DFT results

LAK predicts that Al$_3$Zr$_5$C (P6$_3$/mcm) (r2SCAN-relaxed structure) has an average Fermi velocity of 3.95 ×10⁵ m/s. r2SCAN gives Ba7Al13 (P-3m1) (r2SCAN structure) an average Fermi velocity of 5.80 ×10⁵ m/s. r²SCAN + SOC predicts that PdScSi (Pnma) (DFT-r2SCAN optimised structure, b$_0$ < a$_0$ < c$_0$) has an average Fermi velocity of 3.52 ×10⁵ m/s. HSE06 gives Lu$_7$Te (Cmcm) (r2SCAN-relaxed structure, a < b < c) (remark: a lower, magnetic state may exist) an average Fermi velocity of 2.90 ×10⁵ m/s.